DFT results

Calculations on the tungsten–aluminum complex (WHf–AlHf) in monoclinic HfO2 (charge -2, spin 3/2, about C1 symmetry, nucleus: W with 6 O at 2.02 to 2.23 Å, part of the defect and with the most spin) with r2SCAN on HSE06 geometries (remark: transition-metal guests' couplings missed their lab check; the orbital term is left out, and may be large; the isotropic part lacks core polarization; in a test radical the isotropic part was over 25% off the all-electron value) yield an axial ¹⁸³W hyperfine coupling b (A∥ = a + 2b) of 1.49 MHz.